## tetragonal Ag2 Ba4 C1 Co2 N1 (I4/mmm, tetragonal)
MACE-MPA-0 (machine-learned potential) results
remark: doubtful: the cell and its end members may not have kept one structure
excess enthalpy over a mechanical mixture of P4/mmm Ba<sub>2</sub>CoAgN and P4/mmm Ba<sub>2</sub>CoAgC: -8.589 meV atom⁻¹